Simulation summary

Within DD-RSH-CAM, substitutional indium on the hafnium site in tetragonal HfSiO4 (I41/amd) (remark: this charge state isn't settled) is found to have a distance from the In atom to its nearest neighbour, O (charge -2) of 2.27 Å, a displacement of the In atom from the lattice site (charge -2) of 0.00 Å, a distance from the In atom to its nearest neighbour, O (charge -3) of 2.16 Å and a displacement of the In atom from the lattice site (charge -3) of 0.16 Å. Within r²SCAN, substitutional indium on the titanium site in tetragonal PbTiO3 (P4mm) (remark: this charge state isn't settled) is found to have a distance from the In atom to its nearest neighbour, O (charge +1) of 2.07 Å and a displacement of the In atom from the lattice site (charge +1) of 0.08 Å. Within r²SCAN, substitutional indium on the hafnium site in ferroelectric orthorhombic HfO2 is found to have a distance from the In atom to its nearest neighbour, O (charge +1) of 2.03 Å, a displacement of the In atom from the lattice site (charge +1) of 0.28 Å, a distance from the In atom to its nearest neighbour, O (charge 0) of 2.13 Å, a displacement of the In atom from the lattice site (charge 0) of 0.09 Å, a distance from the In atom to its nearest neighbour, O (charge -1) of 2.08 Å and a displacement of the In atom from the lattice site (charge -1) of 0.05 Å.